DFT results

* amorphous InGaZnO4, O atom (neighbours Ga at 1.86 Å (which has 4 O), Zn at 1.95 Å (4 O), In at 2.10 Å (5 O)), quenched structure 1, no defects, broadening of 1 eV, energy axis shifted so the ZnO peak matches experiment: r²SCAN with a full core hole (remark: such values missed their lab check; a learned potential made the glass) onset of the O K-edge absorption (where the cross-section reaches 0.25 Mb) 531.65 eV, centroid of the O K-edge absorption (over 528 to 548 eV) 538.67 eV, peak energy of the O K-edge absorption (1st of 3 peaks) 534.5 eV, peak energy of the O K-edge absorption (2nd of 3 peaks) 537.6 eV, peak energy of the O K-edge absorption (3rd of 3 peaks) 541.3 eV